Computed values

Formula	Space group	System	Theory	Result
Ti4PtS10	C2/m, no. 12	+2% isotropic strain within the (001) plane	r2SCAN+rVV10	longest center-to-vertex distance in the Ti coordination polyhedron 2.453 Å; strain component in the direction normal to (001) -1.389 %
Ti3CoPd2Ge3	Amm2, no. 38	+1% isotropic strain within the (001) plane	r2SCAN	longest center-to-vertex distance in the Ti coordination polyhedron 3.437 Å; strain component in the direction normal to (001) -0.968 %
Ti5Pt	Cmmm, no. 65	-	r2SCAN	longest center-to-vertex distance in the Ti coordination polyhedron 3.357 Å
orthorhombic BaTiO3	-	-	HSE06	longest center-to-vertex distance in the Ti coordination polyhedron 2.229 Å
h-TiAl2	-	-	r2SCAN	longest center-to-vertex distance in the Ti coordination polyhedron 2.990 Å
CdTiO3	Pna21	-2.25% biaxial strain in the (010) plane	PBEsol	longest center-to-vertex distance in the Ti coordination polyhedron 1.988 Å; strain component in the direction normal to (010) 1.890 %
TiSe5	Cmcm, no. 63	+1.2% isotropic strain within the (010) plane	r2SCAN+D3(BJ)	longest center-to-vertex distance in the Ti coordination polyhedron 2.674 Å; strain component in the direction normal to (010) -0.418 %
Ti2W5	C2/m, no. 12	uniaxial strain ∥ [010]: -0.8%	r2SCAN	longest center-to-vertex distance in the Ti coordination polyhedron 3.212 Å; mean lateral strain ε_lat 0.252 %